At the GGA-PBEsol level, a (11-20)-oriented surface of B2AsSb (space group R3m) (8.9 Å thick layer) shows a mean NN distance of 2.092 Å, a film thickness (nucleus to nucleus) of 7.796 Å and a minimum interatomic distance of 2.024 Å.